With G0W0 from r2SCAN, we obtain for C₁₈H₁₀O₃NSF₅ [P2₁, no. 4] a calculated difference between the direct and fundamental G0W0 band gaps without excitonic effects of 0.05 eV.